First-principles data

Compound; Symmetry; System; Theory; S at carrier concentration 1e+18 cm⁻³ and T = 300 K [uV/K]; S at carrier concentration 1e+19 cm⁻³ and T = 300 K [uV/K]; S at carrier concentration 1e+20 cm⁻³ and T = 300 K [uV/K]; S at carrier concentration 1e+21 cm⁻³ and T = 300 K [uV/K]
monoclinic As2Se3; C2/m; electron carriers; HSE06 with spin–orbit coupling; -417; -221; -61; -33